Computed values

- β-Si3N4(10-10) covered with NH2 (4.5 nm⁻²) and NH (4.5 nm⁻²), band of the symmetric N-H stretch of NH2 bonded to Si (one mode per cell) at the reacting site after the step N-H* + Hf(NMe2)4 → N-Hf(NMe2)3* + HNMe2, cell area 1.3 nm²: GGA-PBEsol (remark: the product may have lower forms) mean length of the stretching bonds 1.021 Å
- interstitial K in amorphous Ru80P20, initially placed in the largest voids and relaxed, averaged over sites: r2SCAN meta-GGA (remark: not checked against measurements; a learned potential made the glass; a lower path may be missing) solution energy at the easiest hop's saddle (against bulk K) 5.91 eV
- AlN, phosphorus substitutional on aluminum (P_Al), total magnetic moment 1 μB for q = -3 and 0 μB for q = -4: DD-r2SCAN (remark: one charge is never the lowest (negative U); an unsure charge correction; such values missed their lab check) vertical photoionization energy (electron release from charge -4) 1.49 eV, vertical emission energy if radiative (hole capture at charge -4) 5.16 eV
- loss of one H atom from adsorbed CHC(O)CHC(CH)O to the Ir(100) surface, leaving CHC(O)CC(CH)O* and H*: harmonic transition-state theory on rev-vdW-DF2 (remark: this method missed its lab check on barriers; the barrier may be far too high, as the top wasn't joined to the reactant; no saddle, as the path falls straight to the products) log10 of the forward rate constant in s⁻¹ (200 °C) 9.4, log10 of the forward rate constant in s⁻¹ (300 °C) 10.3, log10 of the forward rate constant in s⁻¹ (400 °C) 10.9, log10 of the backward rate constant in s⁻¹ (300 °C, per site at unit coverages) 4.4
- GaP, indium substitutional on gallium (In_Ga), charge state 0: r2SCAN meta-GGA (remark: such values missed their lab check, which had only other elements; one k-point can split like atoms by about 0.3 eV) initial-state P 2p binding-energy shift from the perfect crystal (mean over 4 atoms 2.5 Å from the defect's centre) -0.10 eV, initial-state Ga 2p binding-energy shift from the perfect crystal (mean over 12 atoms 3.9 Å from the defect's centre) -0.02 eV
- ZnInGaO4 (R3m), Sb on Zn's site, ordered model, charge +1, no free-carrier scattering, 1e20 defects/cm³: HSE06 (partly with r2SCAN force constants) + T-matrix and Boltzmann transport (remark: the same calculation in r2SCAN missed its lab check on dopants that give free carriers; the defect's scattering is probably a little low; the real, disordered material conducts heat much less well) mean phonon-defect scattering rate (0.5 THz) 0.89 ns⁻¹, mean phonon-defect scattering rate (1 THz) 33 ns⁻¹, mean phonon-defect scattering rate (2 THz) 170 ns⁻¹
- zinc-blende BAs, hafnium substitutional on boron (Hf_B), q = -1, Hf relaxed off-site to a vacancy–interstitial-like geometry, no electron–phonon scattering, defect density 1e20 cm⁻³: HSE06 (partly with r2SCAN force constants) + T-matrix and Boltzmann transport (remark: the same calculation in r2SCAN missed its lab check on dopants that give free carriers; rough, as its electronic state depends on the k-points; rough, as a distortion around the defect is nearly unstable) mean phonon-defect scattering rate (1.5 THz) 130 ns⁻¹, mean phonon-defect scattering rate (2 THz) 97 ns⁻¹, mean phonon-defect scattering rate (3 THz) 210 ns⁻¹, mean phonon-defect scattering rate (4 THz) 250 ns⁻¹, mean phonon-defect scattering rate (6 THz) 170 ns⁻¹, mean phonon-defect scattering rate (8 THz) 160 ns⁻¹
- reaction Rh(hfac)(CO)2* → Rh(CO)2* + hfac* on Rh(111) precovered with 10.2 Si per nm², 1.57 nm² cell, hfac: hexafluoroacetylacetonate: harmonic transition-state theory on optB88-vdW//rev-vdW-DF2 (remark: the same calculation in rev-vdW-DF2 missed its lab check on clean surfaces' barriers; may be too fast, as any rise to the separated fragments isn't counted) log10 of the reaction probability per collision from the gas (300 °C) 0.0
- alpha-Sb2Te3, rhodium substitutional on antimony (Rh_Sb): DD-RSH-CAM distance from the Rh atom to its nearest neighbour, Te (charge 0) 2.67 Å, displacement of the Rh atom from the lattice site (charge 0) 0.34 Å
- the reaction Mo(N(CH3)2)4(g) + 4 N2H4(g) → Mo(s) + 8 HCN(g) + 16 H2(g) + 2 N2(g): ωB97M(2) with measured sublimation enthalpies (remark: the same calculation in ωB97M-V missed its lab check) reaction enthalpy at 298 K 6.39 eV
- α-cristobalite SiO2(101) with 4.9 single Si-OH groups per nm², etch step (*NH)3SiF + HF(g) + HF(g) → (*NH)2SiF2 + *NH2 + HF(g) (HF breaking the Si-N back bond, with a second HF as the proton's relay; NH in place of three of the site's O neighbours), 1.63 nm² surface cell: r2SCAN+rVV10 (remark: not checked against measurements; a proton is already shared or passed in the adsorbed state) co-adsorption energy of both molecules before reaction (negative if bound) -1.21 eV
- reaction Hf(N(CH3)2)2(NH2)(Cp)* + H* → Hf(N(CH3)2)(NH2)(Cp)* + HN(CH3)2* on Hf/N-terminated HfN(100): r2SCAN+rVV10//rev-vdW-DF2 (remark: this method puts whole depositions too far uphill) reaction energy (each species adsorbed separately) 0.60 eV
- reconstructed m-HfO2(001), clean until 8.5 O per nm² were replaced by S, recoil ejection of HfS from the surface, outward-normal kick to the whole HfS group incl. shared ligands, 2 Hf-O, 3 Hf-S and 1 S-Hf bonds to the surface, Hf 1.38 Å below the highest atom, 1.06 nm² cell, 0 K: RPBE on r2SCAN geometries (remark: not checked against measurements) frozen-atom removal energy (to take neutral HfS far away with every atom frozen) 12.36 eV
- reaction of CH3C(O)OOH with SiF2(OH)(GeH3) in water to give CH3COOH and SiF2(OH)(OGeH3), 1 M undissociated species in pure water, implicit solvent only: r2SCAN-D4/SMD//B3LYP-D4 (remark: checked against only a few measurements) Gibbs energy of reaction at 25 °C -459.2 kJ/mol
- aqueous complexation reaction [Hf(OH)6]²⁻ + C7H6O3 = [Hf(C7H4O3)(OH)4]²⁻ + 2 H2O, ligand, in any protonation state: salicylate: r2SCAN-D4/SMD//B3LYP-D4 with 12 explicit outer waters (remark: not checked against measurements, and ωB97M-V/SMD's mean absolute error on binding constants is 2.5 log units; a structure keeps a stray imaginary mode) log10 of the equilibrium constant at 25 °C 12.6
- a-In-Ga-O (cation ratio In:Ga = 2:1), O atom (bonded to 3 In and 1 Ga; 3.68 Å from the defect) at interstitial H (charge -1; as a hydroxyl; nearest metals Ga at 2.4 Å, In at 2.5 Å, In at 2.7 Å, In at 2.9 Å and In at 3.0 Å): r2SCAN meta-GGA (remark: not checked against measurements; a learned potential made the glass; the structure isn't a minimum in HSE06; it may ionize in a larger cell; metals trap two of the electrons, and in HSE06 such forms are almost never as stable as charge +1; without the cell's charged background, about 0.2 eV higher per unit of positive charge; with the core hole its sign may differ) initial-state O 1s binding-energy shift (relative to its element's mean in the defect-free film) -0.20 eV, initial-state O 1s binding-energy shift (relative to the same atom without the defect) -0.16 eV
- outward hopping of atomic N at the Ru(10-11) facet, most weakly bound atom of a 10.6 atoms/nm² N adlayer (7 per cell), the rest remaining adsorbed, from its most stable site at a depth of 2.15–4.3 Å to its most stable subsurface site within 2.15 Å of the surface: r2SCAN+rVV10 + harmonic transition-state theory on rescaled rev-vdW-DF2 geometries and vibrations (remark: not checked against measurements) log10 of the rate constant in s⁻¹ (200 °C) 4.7, log10 of the rate constant in s⁻¹ (300 °C) 6.2, log10 of the rate constant in s⁻¹ (400 °C) 7.1
- GaN, fluorine–beryllium complex (F_i–Be_Ga), charge state 0: r2SCAN meta-GGA Bader charge of N (one atom 1.9 Å from the defect's centre) -1.70 e, Bader charge of N (mean over 2 atoms 2.1 Å from the defect's centre) -1.77 e, Bader charge of N (one atom 2.2 Å from the defect's centre) -0.82 e, Bader charge of Ga (one atom 2.9 Å from the defect's centre) 1.62 e, Bader charge of N (one atom 3.0 Å from the defect's centre) -1.59 e, Bader charge of Ga (mean over 2 atoms 3.1 Å from the defect's centre) 1.64 e
- free-standing rutile (P42/mnm) GeO2(001) slab with 10 cation layers, 2×2 slab model with a 78 Å² cross section, 4 H2O added to each of its two faces: r2SCAN+rVV10 (remark: not checked against measurements; sensitive to the arrangement of H) magnitude of the difference between its faces' vacuum levels 0.00 eV, change in ionisation energy from the bare film (from the bulk band edge, mean of both faces) -0.75 eV
- a regular Si-Si bond near the interface of SiO2 on relaxed Si0.25Ge0.75(001), 0.7 Å into the Si0.25Ge0.75 from interface 2, total charge 0, reaction: Si-Si + HF → Si-F + H-Si: r2SCAN meta-GGA (remark: one path at one site in one model; an end point may not be fully relaxed; not checked against measurements) forward barrier 1.64 eV, reverse barrier 1.76 eV, reaction energy (final less initial state) -0.12 eV
- Ti (P63/mmc, no. 194), Ti-site Sb at the energy barrier top for 1/3[-12-10] shear on (10-10): RPBE on r2SCAN geometries (remark: not checked against measurements) segregation energy (on the site nearest the fault plane, negative if bound) 0.064 eV, segregation energy (on the lowest site near the fault, negative if bound) -0.314 eV
- anatase TiO2 (I41/amd), Fe on Ti's site, net spin 3 μB at charge +1 and 4 μB at charge 0: DD-r2SCAN (remark: the same atoms are lower as another defect; such values missed their lab check) vertical emission energy if radiative (electron capture at charge +1) 1.82 eV, vertical photoionization energy (electron release from charge 0) 3.81 eV
- Si, carbon–gold complex (C_i–Au_Si), total magnetic moment 2 μB for q = +1 and 1 μB for q = 0: HSE06 + one-dimensional multiphonon theory (remark: the same atoms are lower as another defect; the spin is unsure; from an extrapolated curve; such values missed their lab check badly, and real capture can be far faster) direct multiphonon capture cross-section at 300 K (hole capture at charge 0) 4.5e-14 cm², direct multiphonon capture cross-section at 150 K (hole capture at charge 0) 7.4e-14 cm², direct multiphonon capture cross-section at 450 K (hole capture at charge 0) 3.2e-14 cm², direct multiphonon capture coefficient at 300 K (hole capture at charge 0) 6.9e-07 cm³/s, activation energy of the capture cross-section near 300 K (hole capture at charge 0) -0.02 eV
- cubic BN, cobalt substitutional on boron (Co_B), 1×10^20 uncharged defects per cm³, each with 2 unpaired electrons: HSE06 (partly with r2SCAN force constants) + T-matrix and Boltzmann transport (remark: the same calculation in r2SCAN missed its lab check; leaves out scattering by the defect's spin or reorientation; rough, as its electronic state depends on the k-points; the force constants are rough) mean phonon-defect scattering rate from the force-constant change alone (3 THz) 1.7 ns⁻¹, mean phonon-defect scattering rate from the force-constant change alone (4 THz) 6.9 ns⁻¹, mean phonon-defect scattering rate from the force-constant change alone (6 THz) 100 ns⁻¹, mean phonon-defect scattering rate from the force-constant change alone (8 THz) 360 ns⁻¹, mean phonon-defect scattering rate from the force-constant change alone (12 THz) 200 ns⁻¹, mean phonon-defect scattering rate from the force-constant change alone (16 THz) 130 ns⁻¹
- interstitial N atom beneath the IrSi(011) surface with Si termination, cell axes ordered b < a < c, 5.1 atoms/nm² of N (4 per cell), weakest-bound adatom at its most stable site with depth 2.15–4.3 Å, remaining adatoms on the surface: rev-vdW-DF2 (remark: the layer reconstructs the surface, and other reconstructions may be lower; a whole plane shifted sideways, so it may depend on the slab's size) height of N above the clean surface's top atoms -4.49 Å, distance from N to the nearest Si 1.73 Å, distance from N to the nearest Ir 2.06 Å, distance from N to the nearest other N of the layer 6.38 Å, Bader charge of N -1.31 e
- the gas-phase protolysis CoCl2 + CH3OH → Co(CH3O)Cl + HCl: CCSD(T)//ωB97X-D3(BJ) (remark: the same calculation in ωB97M-V missed its lab check on transition metals' reaction enthalpies; a large T1 diagnostic) reaction enthalpy at 298 K 59.4 kJ/mol
- ZrSi2 (Cmcm), Cl trapped at a vacancy of Zr, Cl next to 3 Zr and 7 Si, host Si displaced off the lattice sites: r2SCAN meta-GGA vibrational energy ħω of Cl in the fixed host (lowest of three modes) 22 meV, vibrational energy ħω of Cl in the fixed host (middle of three modes) 24 meV, vibrational energy ħω of Cl in the fixed host (highest of three modes) 25 meV
- the gas-phase ligand exchange ReCl5 + BH3 → ReHCl4 + BH2Cl: PW6B95-D3(BJ)//ωB97X-D3(BJ) (ωB97X-V for some structures) (remark: not checked against measurements; strong spin-orbit coupling is left out) transition-state enthalpy at 298 K (relative to the separated reactants, triplet path, step 1 of 2) -10.1 kJ/mol
- c-In2O3, zinc–nitrogen complex (Zn_In–N_O), charge +1, spin 1/2, on the In site with 6 O at a mean 2.19 Å, about C1 symmetry, nucleus: In with 5 O at 2.16 to 2.20 Å and 1 N at 2.27 Å, 2.27 Å from the atom with the most spin: r2SCAN on HSE06 geometries quadrupole coupling eQVzz/h of ¹¹⁵In 119 MHz, net spin on the atom (in its Voronoi cell) -0.002 electrons
- SiC (P63mc, no. 186), wurtzite, uniaxial tension along [2-1-10], all other stress components relaxed: r2SCAN meta-GGA transverse strain (along [0001], at 30% tensile strain) -2.4 %, transverse strain (along [0001], at 32.5% tensile strain) -2.7 %, transverse strain (along [0001], at 35% tensile strain) -3.0 %
- a-GeS2, one HF molecule: r2SCAN+rVV10 (remark: not checked against measurements; a learned potential made the glass) barrier to permeation (highest point of the easiest path through the glass, relative to the free gas, median over 5 cells) -0.11 eV, barrier to permeation with zero-point energy (highest point of the easiest path through the glass, relative to the free gas, median over 5 cells) -0.06 eV, barrier to diffusion (highest point of the easiest path through the glass, relative to the lowest site, median over 5 cells) 0.39 eV, barrier to diffusion with zero-point energy (highest point of the easiest path through the glass, relative to the lowest site, median over 5 cells) 0.38 eV
- initially clean TiN(100) with 2.8/nm² of its N exchanged for O, recoil ejection of Ti from the surface, θ = 0° kick along the outward normal to Ti, anchored by 3 Ti-N and 2 Ti-O bonds, 0.22 Å below the highest atom, 0.71 nm² cell, 0 K: r2SCAN+rVV10 on r2SCAN geometries (remark: not checked against measurements; the free atom's calculated spin isn't the real one's) frozen-atom removal energy (to take neutral Ti far away with every atom frozen) 8.52 eV